We ran RPBE on rescaled r²SCAN geometries on an extra N atom in amorphous W2C (in one cell, at the highest saddle of the easiest endless path, with nearby atoms W 1.88, W 1.96, W 2.15, W 2.16 Å away, without zero-point energy) (remark: not checked against measurements; a most stable site has a host atom moved to another place, and a lower one may have been missed; the chain of hops may not join up in DFT; for H in metallic glasses such barriers are mostly above the measured ones; a learned potential made the glass) and found that its diffusion activation energy is 2.11 eV.

When an additional C atom in a-Ta75Si25 (averaged over supercells, no ZPE correction) is calculated with r²SCAN (remark: not checked against measurements; the glass itself settled at a site, which makes this unsure; a most stable site has a host atom moved to another place, and a lower one may have been missed; for H in metallic glasses such barriers are mostly above the measured ones; a learned potential made the glass), the diffusion activation energy is 2.62 eV.

When an extra Cl atom in amorphous Ru70Ta30 (mean over cells, without zero-point energy) is calculated with r²SCAN (remark: not checked against measurements; a most stable site has a host atom moved to another place, and a lower one may have been missed; an unconverged hop may be higher; for H in metallic glasses such barriers are mostly above the measured ones; a learned potential made the glass), the diffusion activation energy is 1.98 eV.

When an extra Br atom in amorphous Ta2N (in one cell, at the highest saddle of the easiest endless path, with nearby atoms Ta 2.42, Ta 2.43, Ta 2.56, N 2.66, Ta 2.67, N 2.72, N 2.73, Ta 2.76, Ta 2.95 Å away, without zero-point energy) is calculated with PBEsol on rescaled r²SCAN geometries (remark: not checked against measurements; a most stable site has a host atom moved to another place, and a lower one may have been missed; an unconverged hop may be higher; for H in metallic glasses such barriers are mostly above the measured ones; a learned potential made the glass), the diffusion activation energy is 4.29 eV.